When a vacancy of O in alpha-Al2O3 (R-3c) (charge -1, spin 1/2, about C1 symmetry, nucleus: O with 4 Al at 1.81 to 2.02 Å, 4.29 Å from the atom with the most spin) is calculated with HSE06 (remark: this charge is never the stable one), the ¹⁷O A-tensor eigenvalue of smallest magnitude is -73.1 MHz, the ¹⁷O principal hyperfine coupling constant (middle by magnitude) is -73.3 MHz, the largest-magnitude principal value of the ¹⁷O hyperfine tensor is -93.5 MHz and the A_iso^core(¹⁷O) is 4.04 MHz.